Calculated properties

Within r2SCAN, Ti6PdSb2 (P-62m) is found to have a formation energy of -0.48 eV/atom.

SrGeSn2O6 (Imm2, no. 44) was studied in SevenNet-0+D3(BJ) (machine-learned potential), where its formation energy equals -1.89 eV/atom.

Within SevenNet-l3i5 (machine-learned potential), cesium gallium bismuth oxide (Cs2Ga2Bi2O) (C2/m, no. 12) is found to have a formation energy of -0.69 eV/atom.

the Ti-Ag-Cu compound TiAgCu4 (F-43m, no. 216) was studied in PET-OMAD-S (machine-learned potential), where its formation energy equals -0.08 eV/atom.

Within TPSS, strontium aluminum fluoride (SrAlF6) (Fm-3m, no. 225) is found to have a formation energy of -3.20 eV/atom.

Within BEEF-vdW, scandium zirconium nitride (Sc2ZrN) (Immm, no. 71) is found to have a formation energy of -0.87 eV/atom.

Within rVV10, the Ta-W-Ru compound TaW3Ru2 (Cmmm, no. 65) (remark: doubtful: it includes the strain energy of another functional's geometry) is found to have a formation energy of 0.08 eV/atom.

Mg5ZnS3Se3 (R3) was studied in AM05, where its formation energy equals -1.15 eV/atom.